{"formula": "clean (110) surface of tungsten", "case": "reaction Ru(dmpd)2 → C14H21Ru* + H* (by C-H scission; Ru(dmpd)2 = bis(2,4-dimethylpentadienyl)ruthenium), 1.13 nm² periodic slab, gas held at 10 Pa", "xc": "transition-state theory on r2SCAN+rVV10", "remark": "this method missed its lab check on sticking probabilities; crowded by its periodic images; the adsorbed molecule has a nearly broken bond", "log10 of the net rate per site in s⁻¹, ignoring competing reactions (150 °C)": 4.2, "log10 of the net rate per site in s⁻¹, ignoring competing reactions (250 °C)": 4.1, "log10 of the net rate per site in s⁻¹, ignoring competing reactions (350 °C)": 4.1, "log10 of the net rate per site in s⁻¹, ignoring competing reactions (450 °C)": 4.1}
{"formula": "amorphous SiO2 surface bearing 4.1 OH groups per nm²", "case": "reaction triazole → C2H2N3* + H* (by N-H scission, opening one of the surface's Si-O bonds; triazole = 1,2,4-triazole), 1.45 nm² periodic slab, gas held at 10 Pa", "xc": "transition-state theory on ωB97M-V//r2SCAN+rVV10", "remark": "r2SCAN+rVV10 missed its lab check on sticking probabilities; one patch of a glass that a learned potential made; the product can fall back, so it assumes a further step that takes 1 s; the slab has a lower form; with estimated vibrations", "log10 of the net rate per site in s⁻¹, ignoring competing reactions (150 °C)": -15.8, "log10 of the net rate per site in s⁻¹, ignoring competing reactions (250 °C)": -14.8, "log10 of the net rate per site in s⁻¹, ignoring competing reactions (350 °C)": -14.8, "log10 of the net rate per site in s⁻¹, ignoring competing reactions (450 °C)": -14.8}
{"formula": "a-Si3N4 slab terminated by NH2 (4.3 nm⁻²) and NH (4.3 nm⁻²)", "case": "reaction N-H* + HfCp2Cl2 → N-Hf(C5H5)2Cl* + HCl (HfCp2Cl2 = dichlorobis(cyclopentadienyl)hafnium), 1.16 nm² periodic slab, gas held at 10 Pa", "xc": "transition-state theory on optB88-vdW//r2SCAN+rVV10", "remark": "r2SCAN+rVV10 missed its lab check on sticking probabilities; its edge-sharing tetrahedra may be unusually reactive; one patch of a glass that a learned potential made; the adsorbed and transition states count from slightly different forms of the surface; the adsorbed by-product has given its proton to another atom; the slab has a lower form", "log10 of the net rate per site in s⁻¹, ignoring competing reactions (150 °C)": -1.9, "log10 of the net rate per site in s⁻¹, ignoring competing reactions (250 °C)": -1.6, "log10 of the net rate per site in s⁻¹, ignoring competing reactions (350 °C)": -1.5, "log10 of the net rate per site in s⁻¹, ignoring competing reactions (450 °C)": -1.6}
{"formula": "amorphous Al2O3 surface bearing 7.2 OH groups per nm²", "case": "reaction [C5H7O2]* + AlMe2(OiPr) → Me* + [C5H7O2]AlMe(OiPr)* (AlMe2(OiPr) = isopropoxodimethylaluminium) at a full inhibitor layer of acetylacetone (enol) (bound by Hacac + OH* → C5H7O2* + H2O; 3.6 per nm²), less one molecule per cell,, 1.11 nm² periodic slab, gas held at 10 Pa", "xc": "transition-state theory on rev-vdW-DF2//r2SCAN+rVV10", "remark": "not checked against measurements; a higher saddle may lie on the way; one patch of a glass that a learned potential made; the product can fall back, so it assumes a further step that takes 1 s; the slab has a lower form; with estimated vibrations", "log10 of the net rate per site in s⁻¹, ignoring competing reactions (150 °C)": -10.1, "log10 of the net rate per site in s⁻¹, ignoring competing reactions (250 °C)": -11.4, "log10 of the net rate per site in s⁻¹, ignoring competing reactions (350 °C)": -12.2}